gallium mononitride, substitutional Rh on the Ga site, charge +1, spin 1/2, about C1 symmetry, nucleus: Ga with 4 N at 1.93 to 1.94 Å, 3.27 Å from the atom with the most spin by HSE06 (remark: the isotropic part lacks core polarization) => Fermi contact term for ⁶⁹Ga 18.3 MHz, ⁶⁹Ga anisotropic hyperfine parameter b (A∥ = a + 2b) 3.96 MHz